Simulation summary

[PBEsol] Al/Nb co-substituted HfO2 (monoclinic, P21/c) with cation fractions of 12.5% and 12.5%, respectively, unstressed, disorder represented by a single Hf24Al4Nb4O64 quasirandom cell: mean static relative permittivity at constant strain = 20.1, smallest principal component of the clamped static dielectric tensor = 16.6, intermediate principal value of the clamped static dielectric tensor = 20.9, highest principal static k value at fixed strain = 22.8
[LDA] Ce-substituted Pca2₁ Hf0.5Zr0.5O2, 12.5% of cation sites, unstressed, disorder represented by a single Hf14Zr14Ce4O64 quasirandom cell: mean static relative permittivity at constant strain = 25.6, static relative permittivity ε_r along the long axis a at constant strain = 22.2, clamped static relative permittivity along b = 27.1, polar-axis (c) static dielectric constant, strain-clamped = 27.4
[LDA] undoped tetragonal Hf0.5Zr0.5O2 (P42/nmc) with charge-uncompensated vacancies on 1.56% of O sites, on a (111) polar-phase template at 0% epitaxial strain, in its own energetically favored orientation, one Hf16Zr16O63 quasirandom configuration (remark: the same calculation in r2SCAN+rVV10 missed its lab check): mean static relative permittivity at constant strain = 48.1, static permittivity normal to the film at fixed strain, with its fourfold axis at about 55° to the film's normal = 49.6, smallest principal component of the clamped static dielectric tensor = 19.2, intermediate principal value of the clamped static dielectric tensor = 57.1, highest principal static k value at fixed strain = 68.0
[r2SCAN+rVV10] ZrO2 with the monoclinic P21/c structure, Ca acceptors on 6.25% of the cation sublattice, O-site vacancies (3.12%) providing charge compensation, unstressed, disorder represented by a single Zr30Ca2O62 quasirandom cell: mean static relative permittivity at constant strain = 19.3, smallest principal component of the clamped static dielectric tensor = 16.5, intermediate principal value of the clamped static dielectric tensor = 20.1, highest principal static k value at fixed strain = 21.2
[r2SCAN+rVV10] Ca/Nb co-substituted Pca2₁ ZrO2 (Ca on 3.12% of cation sites, Nb on 6.25% of cation sites), unstressed, disorder represented by a single Zr29Nb2CaO64 quasirandom cell: mean static relative permittivity at constant strain = 25.9, static relative permittivity ε_r along the long axis a at constant strain = 22.2, clamped static relative permittivity along b = 28.2, polar-axis (c) static dielectric constant, strain-clamped = 27.4
[r2SCAN+rVV10 with PBEsol's Born charges and ε∞] PbTiO3 perovskite, (001) film at 0% biaxial strain, space group Amm2, pseudocubic axes a ≤ b, single domain at 0 K and fixed strain (remark: this method missed its lab check; functionals disagree over twofold along one direction; the cell is polar, so this may be a frozen ferroelectric's response): average static permittivity ⟨ε_s⟩ = 333, static ε_r perpendicular to the film surface = 398, static k-value in the a direction = 300, static permittivity in the b direction = 300, c-axis static dielectric constant = 398
[r²SCAN] HfO2 with the monoclinic P21/c structure, Sr acceptors on 9.38% of the cation sublattice, O-site vacancies (4.69%) providing charge compensation, unstressed, disorder represented by a single Hf29Sr3O61 quasirandom cell: mean static relative permittivity at constant strain = 17.7, smallest principal component of the clamped static dielectric tensor = 15.3, intermediate principal value of the clamped static dielectric tensor = 18.3, highest principal static k value at fixed strain = 19.6
[PBEsol] In/Nb co-substituted HfO2 (monoclinic, P21/c) with cation fractions of 3.12% and 3.12%, respectively, unstressed, disorder represented by a single Hf30InNbO64 quasirandom cell: mean static relative permittivity at constant strain = 18.7, smallest principal component of the clamped static dielectric tensor = 15.3, intermediate principal value of the clamped static dielectric tensor = 19.4, highest principal static k value at fixed strain = 21.5